Crystal; System; Method; Remark; Highest occupied eigenvalue with the wurtzite film's set to zero (anion alignment) [eV]; ΔEc (conduction-band edge minus that of the wurtzite film, anion-referenced) [eV]
planar-constrained hexagonal h-GaN with 4.17% of the cations replaced by B; -2% biaxial strain relative to the wurtzite phase's (0001) plane, one Ga46B2N48 SQS cell; HSE06 on r2SCAN+rVV10 geometries; not checked against measurements; -0.28; -0.36